First-principles data

compound	symmetry	system	theory	donor ionization energy [eV]	acceptor level of interstitial hydrogen above the valence-band maximum [eV]	depth ΔE of the deepest defect level from the closer of E$_c$ and E$_v$ [eV]
Ag2SeO4	Fddd	interstitial H	r²SCAN, against HSE06's band edges	0.68	1.51	0.68